HfBr4/Si3H8 thermal ALD process for HfSi on Si-terminated HfSi(210) (b < c < a setting), doses: 10 Pa for 2 s then 100 Pa for 10 s, with 5 s purges; a mean-field microkinetic model on rev-vdW-DF2 (worse than guessing on published processes) (remark: this model missed its lab check; some by-products' volatility is assumed; no growth of HfSi; that may be false, as this functional puts deposition too far uphill); net areal density of Hf atoms added per cycle at 400 °C 0.00 atoms/nm²; net areal density of Si atoms added per cycle at 400 °C 0.00 atoms/nm²